Calculated properties

Al3Sc (Pm-3m), interstitial S, most stable site, S next to 5 Al, host Al displaced off the lattice sites / r²SCAN / shortest S-Al distance 2.21 Å / distance of S from the nearest ideal Al site (a vacated one) 0.91 Å